Calculated properties

| compound | space group | theory | result |
|---|---|---|---|
| Mg2Pd5Zn5 | C2/m | r2SCAN meta-GGA | interband imaginary permittivity ε″ at 3 eV 7.9; interband imaginary permittivity ε″ at 5 eV 5.6 |
| scandium gold carbide Sc3AuC | P-6 | r2SCAN meta-GGA | bare Drude plasma energy 2.39 eV; minimum Drude plasma frequency over polarization directions 2.32 eV; energy of the lowest plasmon mode 13.25 eV; fraction of incident sunlight absorbed by an opaque specimen 51 %; T_lum (film thickness 10 nm) 34 %; width of the photon-energy range with hyperbolic dispersion 0.00 eV |
| Hf4Rh3Zn intermetallic | I4/mmm | r2SCAN meta-GGA | reflectance at a wavelength of 450 nm 38 %; reflectance at a wavelength of 550 nm 44 %; reflectance at a wavelength of 633 nm 52 %; reflectance at a wavelength of 650 nm 53 % |
| lanthanum manganese cobalt carbide LaMnCoC2 | I-4m2 | r2SCAN meta-GGA | average Bader volume of La 19.9 Å^3; average Bader volume of Mn 8.9 Å^3; average Bader volume of Co 9.8 Å^3; average Bader volume of C 12.1 Å^3 |
| ThZnPN | R-3m | r2SCAN meta-GGA | Th 6d orbital occupancy per atom 2.0; occupied Th 6d band center relative to the valence band maximum -3.32 eV; Th 5f orbital occupancy per atom 0.6; occupied Th 5f band center relative to the valence band maximum -1.87 eV; Zn 3d orbital occupancy per atom 10; occupied Zn 3d band center relative to the valence band maximum -7.08 eV |
| actinium beryllium thorium nitride AcBeThN3 | P2_1/m | r²SCAN + SOC | valence-band spin splitting Δv 0.00 meV; α (VB spin splitting) 0.00 eV Å; spin-orbit-induced spin splitting in the conduction band 0.00 meV; conduction-band spin-splitting coefficient α 0.00 eV Å |
| (Br5)(AsF6) | C2/c | r2SCAN meta-GGA | electronic band gap at the r2SCAN level without SOC 1.75 eV |
| CaGdCuTe3 | Cmcm | r²SCAN+rVV10 | max. atomic-sphere spin moment ms 7.02 Bohr magnetons; average spin splitting within 1 eV below the valence band maximum 0.011 eV; average spin splitting within 1 eV above the conduction band minimum 0.004 eV; energy of the most stable non-altermagnetic spin configuration with respect to the most stable altermagnetic one 0.0 meV per magnetic atom |